Calculated properties

the monoclinic FeSn(PO4)2(10-1) surface [P2_1/m] (2 O termination above SnO) was studied in r2SCAN+U, where its Fe magnetic moment (topmost sites, within atomic spheres) equals 3.38 μ_B. Nb3TeICl6 [P3m1] was studied in r2SCAN+rVV10, where its energy cost of exfoliation per unit area (ΔE_exf) equals 13.8 meV Å⁻², its E_exf equals 53 meV atom⁻¹, its electrostatic potential step across the monolayer equals 0.56 eV, its layer thickness between outermost atomic planes equals 3.93 Å and its single-layer strain on separation from the parent crystal equals 0.2 %. Within r2SCAN meta-GGA, the hexagonal Ce3AlTiS7(10-10) surface [P6_3] (S termination above S and Ce) is found to have a displacement of surface sulfur atoms away from the middle of the slab of -0.30 Å. Within r2SCAN meta-GGA, the (20-1) surface of Y6C2PSe3 [C2/m] (ending in half a plane of Se over 2 Y) is found to have a mean in-plane tensile surface stress of -0.5 N/m.